Calculated properties

With r2SCAN+rVV10, we obtain for the reaction Hf-O + HCl → Hf-Cl + H-O of one molecule with one Hf-O bond in HfO₂ glass (at one 2.12 Å bond picked as typical, with the attacked Hf bonded to 6 O, and the leaving O to 4 Hf at angles of 89°, 102° and 137° to the bond, in the product) (remark: a learned potential made the glass; other bonds change too; the molecule falls apart with no barrier) a Bader charge on the attacked Hf atom of 2.58 e, an AIM charge on the departing oxygen atom of -1.36 e, a Bader charge on the Cl atom of the molecule of -0.64 e and a Bader charge on the transferred H atom of 0.64 e. With r2SCAN+rVV10, we obtain for the reaction Hf-O + H2 → Hf-H + H-O of one molecule with one Hf-O bond in HfSiO₄ glass (at one 2.07 Å bond picked as typical, with the attacked Hf bonded to 6 O, and the leaving O to 1 Si and 2 Hf at angles of 100° and 141° to the bond, in the product) (remark: a learned potential made the glass; other bonds change too; the attacked bond doesn't fully break) a Bader charge on the attacked Hf atom of 2.65 e, an AIM charge on the departing oxygen atom of -1.39 e, a Bader charge of the molecule-derived attacking H of -0.52 e and a Bader charge on the transferred H atom of 0.65 e.